Calculated properties

According to r2SCAN+rVV10, the band of the Si-O stretch of O bonded to La and Si (the higher in wavenumber of 2 such; one mode per cell) at the reacting site before the step La-O-H* + HfCl4 → La-O-HfCl3* + HCl (earlier: LaCp3 binds at O-H and loses Cp as CpH, then H2O replaces the grafted group's Cp with OH, releasing CpH (twice)) on α-cristobalite SiO$_2$(101) surface with 4.9 single silanol groups per nm² (1.6 nm² cell) (remark: other bonds also changed, which the equation doesn't show) has a bond length averaged over the stretching bonds of 1.578 Å and a Cartesian IFC between the bonded atoms in the bond direction of 33.5 eV/Å².